Calculated properties

When HNMe2 adsorbed on bare TiN(100) (non-dissociative adsorption, θ = 0.86 nm⁻²) is calculated with r2SCAN+rVV10, the shortest adsorbate–surface N–Ti distance is 2.34 angstrom and the maximum change in C–N bond length upon adsorption is 0.016 angstrom.